Computed values

Compound & System & Method & Bond length from Ta to the ligand's phosphoryl O [Å] & Shortest distance from Ta to a coordinated hydroxide oxygen [Å] & Length of the longest tantalum–hydroxide bond [Å] & Shortest bond distance between tantalum and an aqua ligand [Å] & Greatest tantalum–oxygen bond length to an aqua ligand [Å] \\
\hline
[Ta(HPO$_{4}$)(OH)$_{3}$(H$_{2}$O)$_{2}$] dissolved in water & distorted octahedral, singlet, ligand bound by 1 phosphoryl O, protonated at phosphoryl O; ligand, in any protonation state: phosphate & B3LYP-D4/C-PCM with no outer waters & 1.972 & 1.899 & 1.912 & 2.192 & 2.261 \\